First-principles data

Al<sub>2</sub>O<sub>3</sub> (amorphous, bare surface), surface Al atom (bonded to 5 O; 2.4 Å below the adsorbate-free surface's top heavy atom) beside intact adsorbed PH3, coverage 0.90 per nm²
functional: PBEsol ΔSCF on r2SCAN+rVV10 geometries
remark: its lab check passed, but had no case like this; one small patch, and a learned potential made the glass
Al 2p3/2 CLS relative to the substrate component: 0.25 eV